With r2SCAN+rVV10, we obtain for the reaction aniline → NHPh* + H* (by N-H scission, opening one of the surface's Si-Ge bonds) on Si0.5Ge0.5(100)-(2×1), with one H on each dimer atom (1.22 nm² cell) (remark: one random arrangement of the alloy) a length of the new H-Ge bond in the product of 1.53 Å and a length of the new N-Si bond in the product of 1.73 Å.
With r2SCAN+rVV10, we obtain for the reaction GeH2* → GeH* + H* (decomposition of an adsorbed fragment; the group's H moves to a surface Ge atom that is two bonds from its site) bridging the two atoms of one dimer (Ge and Ge) on clean Ge(001)-(2×1) apart from the reaction site (surface supercell of 2.56 nm²) a length of the new H-Ge bond in the product of 1.54 Å.